Within DFT-PBEsol, a 5-atom Mg cluster on bare tetragonal W2N(001), of the β-Mo2N type (lowest flat-lying form) (remark: the surface is metastable, as it has a lower form) is found to have a closest Mg···Mg contact within the cluster of 3.04 angstrom, a distance to the nearest surface N atom of 2.12 angstrom, a net Bader charge of the cluster of 5.51 e, a cluster net spin magnetic moment from Hirshfeld analysis of 0.0 μ_B and a metal–support adhesion energy of the whole cluster, with the free cluster held in its adsorbed shape (positive if bound) of 10.75 eV.